Computed values

When Ir2MnTe6 [C2/m] is calculated with PET-OMat-S (machine-learned potential), the frequency of the lowest Γ-point optical mode (negative values denote imaginary frequencies) is 63.81 cm⁻¹.
When Ta5Mo2 [I4/mmm] is calculated with MACE-MPA-0 (machine-learned potential), the frequency of the lowest Γ-point optical mode (negative values denote imaginary frequencies) is 54.45 cm⁻¹.
We ran MACE-MPA-0 (machine-learned potential) on Ti7Rh [Immm] and found that its frequency of the lowest Γ-point optical mode (negative values denote imaginary frequencies) is 57.52 cm⁻¹.
We ran PET-OMat-S (machine-learned potential) on Ti4Co5Cu [P4/mmm] and found that its frequency of the lowest Γ-point optical mode (negative values denote imaginary frequencies) is 69.83 cm⁻¹.